First-principles data

We ran DFT (LDA) on Mo6SbS8 (R-3, No. 148) (+3% biaxial strain in the (0001) plane) and found that its calculated energy band gap is 0.00 eV.
When 2H-WTe2 (P63/mmc, No. 194) is calculated with DFT-PBE, the harmonic mean of the directional hole effective masses is 0.474 mₑ.
When Ba2AuInCl8 (P4mm) is calculated with PBE+D4, the electronic DOS in a window of about ±0.4 eV centered on the Fermi energy is 0.116 states/eV per atom.
Experimentally, YZn (Pm-3m) has a melting point of 1378 K. When B2 YZn (Pm-3m) is calculated with DFT-PBEsol, the electronic DOS in a window of about ±0.2 eV centered on the Fermi energy is 1.142 states/eV per atom, the Fermi velocity averaged over the Fermi surface is 2.912 10⁵ m/s and the melting temperature is 1297 K.
When a nanosheet of TaSe2 is calculated with DFT-PBE (remark: doubtful: it includes the strain energy of another functional's geometry), the formation energy from the elements is -0.80 eV per atom.
We ran PBE+D3(BJ) on NbW2MoS8 (P3m1, No. 156) (at 2 GPa) and found that its unit-cell parameter a is 3.169 angstrom, its unit cell dimension c is 23.53 angstrom, its volumetric mass density is 6.596 g/cm3, its mean nearest-neighbour (NN) spacing is 2.412 angstrom, its shortest bond length from W to its first coordination sphere is 2.406 angstrom and its longest W bond length in the first coordination shell is 2.407 angstrom.
When Mo4Se5Te3 (Pm, No. 6) is calculated with DFT (LDA), the average volume per atom is 21.6 Å³ per atom.
We ran DFT-PBEsol on δ-VN (on the lattice of VO) and found that its mean nearest-neighbour (NN) spacing is 2.064 angstrom and its average N-site bond length (6 nearest neighbors) is 2.064 angstrom.
Measurements on SnS (orthorhombic, Pnma) find a smallest direct gap of 1.3 eV (bulk). We ran GLLB-SC on beta-SnS (Cmcm, No. 63) (remark: doubtful) and found that its calculated minimum vertical band gap is 1.368 eV.
When SnSi4 (Cm, No. 8) (-2.4% biaxial strain in the (001) plane) is calculated with DFT-PBEsol, the unit-cell parameter a is 6.744 angstrom, the cell parameter along the b axis is 3.903 angstrom, the unit cell dimension c is 16.73 angstrom, the volumetric mass density is 3.515 g/cm3, the mean nearest-neighbour (NN) spacing is 2.378 angstrom and the shortest bond length from Sn to its first coordination sphere is 2.493 angstrom.
Experimentally, unstrained BiFeO3 (perovskite, R3c) has an ordered moment of 3.7 μB (for Fe, neutron diffraction). We ran DFT-PBE on rhombohedral BiFeO3 (R3c, No. 161) (+1% biaxial strain in the (0001) plane) and found that its largest on-site spin moment is 3.710 μB, its E_strain is 1.930 meV per atom and its mean biaxial stress (tension positive) is 2.667 GPa.
When CdZnSn2O6 (R3, No. 146) is calculated with DFT-PBEsol, the calculated energy band gap is 1.23 eV.
We ran PET-OMat-S+D3(BJ) (machine-learned potential) on ScBiSe2Te (R3m, No. 160) (remark: without LO-TO splitting) and found that its highest optical phonon frequency at Γ is 251 cm-1.
When Ba2Si (Fm-3m) (-0.75% biaxial strain in the (001) plane) is calculated with hybrid DFT (HSE06), the calculated minimum vertical band gap is 0.263 eV.
When unstrained CoPd (Fm-3m) is measured, the saturation moment per atom is 1.16 μB (extrapolated to 0 K and infinite field, magnetic induction). When L10 CoPd (-1% biaxial strain in the (001) plane) is calculated with vdW-DF, the net magnetic moment μ is 1.07 μB/atom.
We ran DFT-PBEsol on W3Mo4 (R3m) (+0.75% uniaxial strain along [0001]) and found that its average volume per atom is 15.5 Å³ per atom.
When SnPtS4 (P3m1, No. 156) (-0.8% biaxial strain in the (0001) plane) is calculated with PBE+D3(BJ) (remark: without LO-TO splitting), the highest optical phonon frequency at Γ is 358 cm-1.
When In2GaAl3N6 (Cm) (+1.5% biaxial strain in the (001) plane) is calculated with HSE06@PBE, the calculated minimum vertical band gap is 2.491 eV.
We ran DFT (LDA) on Ge3Si5 (Amm2, No. 38) and found that its average volume per atom is 20.3 Å³ per atom.
We ran PBE+D3(BJ) on Ti2Cl3I3 (Amm2, No. 38) and found that its unit-cell parameter a is 5.917 angstrom, its cell parameter along the b axis is 11.60 angstrom, its unit cell dimension c is 6.881 angstrom, its volumetric mass density is 4.097 g/cm3, its mean nearest-neighbour (NN) spacing is 2.547 angstrom and its shortest bond length from Ti to its first coordination sphere is 2.420 angstrom.
When HfTi2O6 (C222) (at 4 GPa) is calculated with DFT-PBE, the average volume per atom is 20.5 Å³ per atom.
We ran PET-OMat-S (machine-learned potential) on YScN2 (P4/mmm, No. 123) and found that its average volume per atom is 13.2 Å³ per atom.
When BeZnSeTe (Pmm2, No. 25) is calculated with PBE+D3(BJ), the volumetric mass density is 5.243 g/cm3, the mean nearest-neighbour (NN) spacing is 2.464 angstrom, the unit-cell parameter a is 3.929 angstrom, the cell parameter along the b axis is 3.956 angstrom, the unit cell dimension c is 5.724 angstrom and the average Be-site bond length (8 nearest neighbors) is 2.644 angstrom.
When TiRu3Al6 (Amm2, No. 38) (at 5 GPa) is calculated with DFT (r2SCAN), the longest Al bond length in the first coordination shell is 3.076 angstrom and the ΔV/V is -2.737 %.